Computed values

bare Cu(111) slab, reaction Hf(NMe2)4 → C8H23HfN4* + H* (by C-H scission; Hf(NMe2)4 = tetrakis(dimethylamido)hafnium) at a full inhibitor layer of hexanethiol (bound by HexSH → C6H13S* + ½ H2; 6.1 per nm²), less one molecule per cell,, 1.48 nm² cell; rev-vdW-DF2//r²SCAN+rVV10 (remark: not checked against measurements; a structure isn't fully relaxed; a surface atom is drawn up, over an unknown barrier; from a constrained structure, not a true saddle; includes a rearrangement of the surface; the inhibitors move aside, over an unknown barrier); energy of the transition state with respect to the separated reactants: 2.62 eV; ΔE‡ (from the adsorbed state): 3.14 eV
H/Si(110) (1 H on each first-layer Si), reaction PH2(tBu) → PH(tBu)* + H* (opening one of the surface's Si-Si bonds; PH2(tBu) = (tert-butyl)phosphine), 1.25 nm² cell; ωB97M-V//r²SCAN+rVV10 (remark: r2SCAN+rVV10 missed its lab check on barriers); ΔE‡ (from the adsorbed state): 1.88 eV; energy of the transition state with respect to the separated reactants: 1.50 eV